According to HSE06, the La₂SbO₂ (1 0 1) surface (I4/mmm) (3.8 Å film) (remark: doubtful: the cells may differ in a second way, such as a distortion that only some of them made, so their differences needn't come from the stated change) has a WF of 3.39 eV.